Calculated properties

| compound | symmetry | case | theory | result |
|---|---|---|---|---|
| Nb2TiN3 | Immm | - | DFT (LDA) | electronic DOS in a window of about ±0.2 eV centered on the Fermi energy 0.437 states/eV per atom |
| HoFe3Cu2 | P6/mmm | - | LDA (VWN) | electronic DOS in a window of about ±0.2 eV centered on the Fermi energy 3.524 states/eV per atom; spin polarization near E_F 7.05 %; maximum spin magnetic moment on a single atom 1.949 μB |
| SrCa3Cu4 | P3m1 | -1% uniaxial strain along [1-100] | DFT (LDA) | electronic DOS in a window of about ±0.2 eV centered on the Fermi energy 0.530 states/eV per atom |
| CoNb6 | I4/mmm | -0.75% uniaxial strain along [001] | TASK | electronic DOS in a window of about ±0.2 eV centered on the Fermi energy 0.953 states/eV per atom |